Within RPBE-D3//r2SCAN+rVV10, HfCl4 adsorbed on Si(100)-(2×1), with one F on each dimer atom (coverage 0.85 per nm², reacted: split into HfFCl3 (with F from the surface, on F) and Cl (on Si), 1 Hf-Cl bond opened) (remark: not checked against measurements; other products may be lower) is found to have an E_ads for reactive adsorption from the gas phase (negative if exothermic) of -0.50 eV.
adsorption system of PCl₃ on hydroxylated Al₂O₃(0001) (α phase), 15.3 bridging OH nm^-2 (coverage 0.73 per nm², reacted: split into PCl2 (on O) and HCl (with H from the surface, unbound), 1 P-Cl bond opened) was studied in rev-vdW-DF2//r2SCAN+rVV10 (remark: not checked against measurements; other products may be lower), where its E_ads for reactive adsorption from the gas phase (negative if exothermic) equals -0.98 eV.
Within vdW-DF2, GeH₄ on the clean Ti-terminated TiN(111) surface (coverage 1.08 per nm², reacted: split into GeH (on Ti) and 3 × H (on Ti), 3 Ge-H bonds opened) (remark: the same calculation in r2SCAN+rVV10 missed its lab check) is found to have an E_ads for reactive adsorption from the gas phase (negative if exothermic) of -5.75 eV.
Within r2SCAN+rVV10, MgCp2 adsorbed on bare Cu(111) (coverage 1.14 per nm², reacted: split into MgC5H5 (on Cu) and C5H5 (on Cu), 5 Mg-C bonds opened) (remark: this method missed its lab check; other products may be lower) is found to have an E_ads for reactive adsorption from the gas phase (negative if exothermic) of -1.83 eV.